DFT (r2SCAN) predicts that tetragonal caesium telluride (P42/mnm, tetragonal) has a calculated band gap of 1.57 eV. When Cs2Te (Pnma) is measured, the band gap is 3.3 eV.

hybrid DFT (HSE06) predicts that Na4AgBr5 (I4/mmm) has a calculated band gap of 3.23 eV.

PBE0 gives trigonal Li3ScF6 (P-3c1, trigonal) a calculated band gap of 10.15 eV.

DFT (r2SCAN) predicts that LiBH4 (Cmc21) has a calculated band gap of 7.08 eV.

DFT (PBE) gives LuPt (P63/mmc) a calculated band gap of 0.00 eV.

DFT (r2SCAN) gives Na5FeO3 (Cmc21) a calculated band gap of 2.23 eV.

hybrid DFT (HSE06) predicts that monoclinic Te15Br2Cl2 (C2, monoclinic) has a calculated band gap of 1.04 eV.

DFT (r2SCAN) predicts that hexagonal Ca2ThAl6 (P6/mmm, hexagonal) has a calculated band gap of 0.00 eV.